compound & symmetry & system & theory & result \\
\hline
CaScAl & I4/mmm & - & r²SCAN & mean atomic volume 28 A^3/atom \\
AcCdAsSe & Pmmn & - & r2SCAN+rVV10 & mean atomic volume 29 A^3/atom \\
Mg38HgS39 & P4 & - & HSE06 & calculated band gap E$_{g}$ 2.8 eV \\
NaMgAlB14C6N8 & P3 & - & r²SCAN & calculated band gap E$_{g}$ 1.4 eV \\
RbKAgSeCl & #186 & - & r2SCAN+rVV10 & magnetization M 0.0 μB/atom \\
Li$_{4}$MgO$_{3}$ & #13 & - & HSE06 & magnetization M 0.0 μB/atom \\
Li$_{9}$WN$_{5}$ & #82 & - & r²SCAN & mean atomic volume 10 A^3/atom \\
Bi2RuSbO6(SeO4)2 & P-31c & - & r2SCAN+rVV10 & highest magnetic moment on any atom 1.52 Bohr magnetons; saturation magnetisation μ_0M_s 0.00 T; energy of the lowest non-ferromagnetic order relative to the ferromagnetic state -33 meV per magnetic atom \\
ScTi$_{3}$Ru$_{6}$Si$_{2}$ & #71 & neutral missing Ti atom (v$_{Ti}$), Ti-rich & r²SCAN & energy of formation 4.6 eV \\
B$_{16}$C$_{9}$N$_{13}$ & #147 & - & r²SCAN & calculated band gap E$_{g}$ 0.9 eV \\
Ba$_{3}$Pt$_{7}$Au$_{8}$ & #65 & (131) slab & r²SCAN & surface energy 1.2 J/m^2 \\
Ta$_{2}$W$_{7}$ & #2 & - & r²SCAN & density 18.68 g/cm3; energy relative to competing phases 12 meV atom⁻¹; atomization energy per atom 8.04 eV per atom; electronic DOS g(E$_{F}$) 0.36 per eV per atom \\